First-principles data

Formula, Symmetry, Theory, Result
CsMn(NO2)3, R3, r2SCAN+U shifted to the HSE06 gap, n(E ⊥ c) at 589 nm 1.77; n_c(589 nm) 1.73
Ba2ClO3Sc, "P4/nmm, #129", r2SCAN shifted to the HSE06 gap, n(E ⊥ c) at 589 nm 1.93; n_c(589 nm) 1.96
C15H13NO, "Cc, #9", r2SCAN+rVV10 shifted to the HSE06 gap, RI at 589 nm (50° from the c axis) 1.74; n_b(589 nm) 1.85; refractive index at 589 nm in a direction 22° from the a axis 2.19
C2H8Li2N8O8, C2/c, r2SCAN+rVV10 shifted to the HSE06 gap, RI at 589 nm (43° from the c axis) 1.52; n_b(589 nm) 1.96; refractive index at 589 nm in a direction 31° from the a axis 2.50